Computed values

Q: What does harmonic transition-state theory on r2SCAN+rVV10//rev-vdW-DF2 give for Mo(C2H5)Cl3* → Mo(C2H4)Cl3* + H* on Mo(110) (remark: the same calculation in rev-vdW-DF2 missed its lab check on barriers; a bond is so stretched that an adsorbate may be little more than its pieces)?
A: The log10 of the forward rate constant in s⁻¹ at 200 °C is 8.8, the log10 of the forward rate constant in s⁻¹ at 300 °C is 9.5 and the log10 of the forward rate constant in s⁻¹ at 400 °C is 10.1.

Task: estimate the harmonic transition-state theory on RPBE//rev-vdW-DF2 result for the CH3* + O* → CH2* + OH* step on the (111) surface of Ir.
Answer: log10 of the forward rate coefficient in s⁻¹ per surface site at 200 °C, for unit coverages of the reactants -1.8, log10 of the forward rate coefficient in s⁻¹ per surface site at 300 °C, for unit coverages of the reactants 0.7, log10 of the forward rate coefficient in s⁻¹ per surface site at 400 °C, for unit coverages of the reactants 2.4 and log10 of the backward rate constant in site⁻¹ s⁻¹ at 300 °C and unit coverages 3.6